First-principles data

| Compound | Case | Method | Remark | Result |
|---|---|---|---|---|
| (101)-oriented α-cristobalite SiO2 with 2.4 O–TMS and 2.4 OH surface groups per 100 Å² | gain peak (mostly the umbrella of CH3 bonded to Si) in the infrared difference spectrum (after less before, reacting groups only, field normal to the surface, 20 cm-1 line width) of the step O-H* + SiMe3(NMe2) → O-SiMe3* + HNMe2, computational cell 1.6 nm² in area | r2SCAN+rVV10 | such values missed their lab check in r2SCAN+rVV10; one of several forms of this termination; the product may have lower forms | harmonic wavenumber 1263 cm-1 |
| a-InGaZnO4 (6.9 OH/nm²) | band of the Ga-O stretch of OH bonded to Ga (the higher in wavenumber of 2 such; one mode per cell) at the reacting site before the step O-H* + HfCl4 → O-HfCl3* + HCl, computational cell 1.2 nm² in area | GGA-PBEsol | such values missed their lab check in r2SCAN+rVV10; one small patch, and a learned potential made the glass | harmonic wavenumber 669 cm-1 |
| bare Ru(0001) | band of the C-C stretch of CH3 bonded to C (mixed with the rock of CH3 bonded to C; the highest in wavenumber of 4 such; 2 modes per cell) at the reacting site after the step SiH3(NiPr2) → SiH3* + NiPr2*, 1.0 nm² cell | GGA-PBEsol | such values missed their lab check in r2SCAN+rVV10; the product may have lower forms | harmonic wavenumber (intensity-weighted mean) 1080 cm-1 |
| m-hafnium(IV) oxide | nitrogen atom occupying an oxygen lattice site next to a sulfur atom occupying an oxygen lattice site, charge +1, at a 3-fold site of O, C1 symmetry, local vibrational mode: the only one | HSE06 at r2SCAN's lattice | its lab check passed, but had no case like this; may lie within the host's longitudinal optical band | harmonic wavenumber 862 cm-1 |
| otherwise H-covered Si(001)-2×1 | band of the twist of BH2 bonded to two Si (one mode per cell) at the reacting site after the step BH3(g) → BH2* + H* (at neighbouring atoms of two dimers in one row (bare Si and bare Si)), 2.4 nm² cell | rev-vdW-DF2 | the product may have lower forms | harmonic wavenumber 539 cm-1 |